{"formula": "orthorhombic Ti3Sn2O10", "sg": "Cmm2, orthorhombic", "xc": "hybrid DFT (HSE06)", "net moment [μB per atom]": 0.00}
{"formula": "monoclinic BaBiO3", "sg": "C2/m, monoclinic", "xc": "HSEsol", "net moment [μB per atom]": 0.00}